Computed values

In2Si (C2/m), without spin polarization by r2SCAN -> calculated density 5.72 g/cm³, cohesive energy 3.15 eV per atom, density of states at the Fermi level 0.277 per eV per atom
Pb2ZrO5 (I4/mmm) by r2SCAN+rVV10 -> calculated density 8.18 g/cm³, energy relative to competing phases 132 meV per atom, cohesive energy 5.32 eV per atom
LuCrCoSi2 (P4/nmm) by r2SCAN -> calculated density 7.58 g/cm³, energy relative to competing phases 9 meV per atom, cohesive energy 5.00 eV per atom, density of states at the Fermi level 0.29 per eV per atom
Cm6NiSbAs (P-6) by r2SCAN -> calculated density 11.91 g/cm³, energy relative to competing phases 33 meV per atom, cohesive energy 4.34 eV per atom, density of states at the Fermi level 0.61 per eV per atom
NbGe2 (P6222) by r2SCAN -> calculated density 8.15 g/cm³, energy relative to competing phases -35 meV per atom, cohesive energy 5.05 eV per atom, density of states at the Fermi level 0.47 per eV per atom [measured: density = 8.295 g/cm³ (CrSi2 type, X-ray density)]
MoRu2Cu (Cmcm) by r2SCAN -> calculated density 11.12 g/cm³, cohesive energy 5.44 eV per atom, density of states at the Fermi level 0.75 per eV per atom
Mg3TiO5 (Cmme) by r2SCAN -> calculated density 3.59 g/cm³, energy relative to competing phases 23 meV per atom, cohesive energy 5.77 eV per atom
ordered Hf0.5Zr0.5Pt3 (R-3m) by r2SCAN -> calculated density 18.47 g/cm³, energy relative to competing phases 8 meV per atom, cohesive energy 6.89 eV per atom, density of states at the Fermi level 0.13 per eV per atom
NiZr2O5 (Pnma) by r2SCAN+U -> calculated density 5.24 g/cm³, energy relative to competing phases 125 meV per atom
RuV2O5 (P2/c) by r2SCAN+U -> calculated density 5.64 g/cm³, energy relative to competing phases 57 meV per atom
SnTeO4 (C2/c) by r2SCAN+rVV10 -> calculated density 7.06 g/cm³, energy relative to competing phases 134 meV per atom, cohesive energy 4.31 eV per atom
Li4Y3BiF16 (P-4) by r2SCAN -> calculated density 4.60 g/cm³, energy relative to competing phases 1 meV per atom, cohesive energy 5.20 eV per atom
NbMn2 (P63/mmc) by PBEsol -> calculated density 8.83 g/cm³, energy relative to competing phases -71 meV per atom, density of states at the Fermi level 1.55 per eV per atom
BaYAuTeSe2 (C2/m) by r2SCAN+rVV10 -> calculated density 6.78 g/cm³, cohesive energy 4.68 eV per atom
Rb3LuNb2O8 (P-3m1) by r2SCAN -> calculated density 4.80 g/cm³, energy relative to competing phases -3 meV per atom, cohesive energy 5.82 eV per atom
Ti2O3(SO4) (C2/c) by r2SCAN+rVV10 -> calculated density 3.67 g/cm³, energy relative to competing phases 17 meV per atom, cohesive energy 5.87 eV per atom
PtGaSi2 (P-3m1) by r2SCAN -> calculated density 7.54 g/cm³, energy relative to competing phases 29 meV per atom, cohesive energy 4.86 eV per atom, density of states at the Fermi level 0.25 per eV per atom
ZnRh2SiS6 (I41/amd) by r2SCAN+rVV10 -> calculated density 4.57 g/cm³, energy relative to competing phases 4 meV per atom, cohesive energy 4.40 eV per atom
beta-Ag3VO4 by r2SCAN -> calculated density 5.99 g/cm³, energy relative to competing phases 38 meV per atom
ZnGa2SiN4 (Pna21) by r2SCAN -> calculated density 5.56 g/cm³, energy relative to competing phases 22 meV per atom, cohesive energy 4.66 eV per atom
Cu3FeSc4O9 (P-6m2) by r2SCAN+U -> calculated density 4.49 g/cm³, energy relative to competing phases 16 meV per atom
TaVSbTe6 (P21/m) by r2SCAN+rVV10 -> calculated density 7.37 g/cm³, energy relative to competing phases 120 meV per atom, cohesive energy 3.70 eV per atom, density of states at the Fermi level 0.49 per eV per atom
AgMn2AlTe4 (C2) by r2SCAN+rVV10 -> calculated density 5.48 g/cm³, energy relative to competing phases 59 meV per atom, cohesive energy 3.41 eV per atom
Zn2MoO5 (C2) by r2SCAN -> calculated density 5.64 g/cm³, energy relative to competing phases 52 meV per atom, cohesive energy 4.69 eV per atom
Cr2Si (Pmmn) by r2SCAN -> calculated density 5.93 g/cm³, energy relative to competing phases 95 meV per atom, cohesive energy 3.98 eV per atom, density of states at the Fermi level 0.49 per eV per atom
Ba3(BO3)2 (R-3c) by r2SCAN -> calculated density 4.98 g/cm³, energy relative to competing phases 7 meV per atom, cohesive energy 6.25 eV per atom
Ti2CrGa5 (P4/mmm) by PBEsol -> calculated density 7.18 g/cm³, energy relative to competing phases 38 meV per atom, density of states at the Fermi level 0.33 per eV per atom
Al2Se3 (P2/m) by r2SCAN+rVV10 -> calculated density 3.39 g/cm³, cohesive energy 4.05 eV per atom [measured: Al2Se3 (phase not stated): cohesive energy = 3.93 eV per atom (heats of formation); Al2Se3 (α): density = 3.91 g/cm³]
YTiO3 (Cc) by r2SCAN+U -> calculated density 5.04 g/cm³, energy relative to competing phases 51 meV per atom
Ta3WMoB5O20 (I41md) by HSE06 -> calculated density 7.54 g/cm³, energy relative to competing phases 48 meV per atom
Fr2CsAu3Bi2 (R-3m) by r2SCAN -> calculated density 8.20 g/cm³, energy relative to competing phases 7 meV per atom
BiRuF7 (Pnnm) by r2SCAN+rVV10 -> calculated density 5.92 g/cm³, energy relative to competing phases 21 meV per atom, cohesive energy 3.96 eV per atom